Simulation summary

MoCoFe2 (space group #123) was studied in MACE-MPA-0 (machine-learned potential), where its volume equals 12 Å³/atom.
In4BNP4 (space group #160) (-1.2% strain applied along the [0001] axis) was studied in r²SCAN, where its volume equals 21 Å³/atom.